First-principles data

PbSnP$_2$ [R3m]; PBE+D3(BJ); hole effective mass (harmonic mean over directions): 0.407 m_0
CdZnS2 [P3m1]; PBE+D3+U; hole effective mass (harmonic mean over directions): 0.503 m_0